First-principles data

a twin boundary on the (21-31) plane of hcp Ru was studied in r2SCAN, where its minimum Ru-Ru distance equals 2.33 Å.